Simulation summary

Compound & Space group & Case & Method & Computed band gap [eV] \\
\hline
NaCoAs & P4/nmm & - & r²SCAN & 0.00 \\
ClCuGa$_2$Se$_3$ & Cm & - & DD-r²SCANH with spin-orbit coupling & 1.96 \\
Li4TaO4F & C2/m & - & r²SCAN & 3.18 \\
AuPa$_3$ & Cccm & no spin & r²SCAN & 0.00 \\